First-principles data

According to HSE06 hybrid DFT, a (110)-oriented cubic MgPdAuZn surface (space group F$\bar{4}$3m, no. 216) (11.1 Å film) has a work function of 4.32 eV.

At the DFT (PBEsol) level, the (100) surface of PdAg5 (space group Cmmm) (6.1 Å film) shows a work function of 4.56 eV.

According to HSE06 hybrid DFT, a (100)-oriented tetragonal SrRh$_{2}$Ga$_{2}$ surface (space group I4/mmm, no. 139) (8.6 Å film) has a work function of 3.54 eV.

According to r2SCAN meta-GGA, a (101)-oriented tetragonal Nb$_{5}$W$_{4}$Al surface (space group P4/mmm, no. 123) (9.5 Å film) has a work function of 3.93 eV.

According to DFT (PBEsol), the (100) surface of Au4GaSnSb2 (space group I4/mmm) (14.0 Å film) has a work function of 4.57 eV.

According to N12, the (100) surface of LiFeN (space group Pmn21) (7.1 Å film) has a work function of 3.20 eV.

According to r2SCAN meta-GGA, a (001)-oriented orthorhombic La$_{2}$PtPd$_{2}$ surface (space group Immm, no. 71) (8.0 Å film) has a work function of 2.17 eV.

According to optB88-vdW, a (110)-oriented tetragonal ScHfZnIn surface (space group P4mm, no. 99) (4.5 Å film) has a work function of 3.29 eV.

According to HSE06 hybrid DFT, a (110)-oriented monoclinic Pd$_{4}$AgO$_{8}$ surface (space group C2/m, no. 12) (5.2 Å film) has a work function of 6.38 eV.

According to HSE06 hybrid DFT, a (100)-oriented tetragonal LaAu$_{2}$GaSn surface (space group P4/nmm, no. 129) (6.8 Å film) has a work function of 3.95 eV.

At the vdW-DF2 level, a (001)-oriented tetragonal GaSb surface (space group P4$_{2}$/mnm, no. 136) (6.5 Å film) shows a work function of 5.01 eV. Experimentally, GaSb (zincblende, F-43m) has a work function of 4.76 eV.

According to HISS, a (110)-oriented tetragonal PtAgCu$_{2}$ surface (space group P4/mmm, no. 123) (3.9 Å film) (remark: doubtful) has a work function of 5.02 eV.

At the SOGGA level, a (110)-oriented cubic MgHfZn$_{2}$ surface (space group Fm$\bar{3}$m, no. 225) (6.9 Å film) shows a work function of 4.44 eV.

At the r2SCAN+SOC level, a (11$\bar{2}$0)-oriented rhombohedral Mo$_{2}$C surface (space group R$\bar{3}$m, no. 166) (10.4 Å film) shows a work function of 4.01 eV. In experiments on Mo2C (phase not stated), the work function is 4.74 eV.

According to DFT (PBEsol), a (11$\bar{2}$0)-oriented hexagonal MgZnIn surface (space group P$\bar{6}$m2, no. 187) (13.9 Å film) has a work function of 4.10 eV.

At the r2SCAN+SOC level, a (110)-oriented monoclinic PdAg$_{4}$Sn surface (space group C2/m, no. 12) (7.6 Å film) shows a work function of 4.36 eV.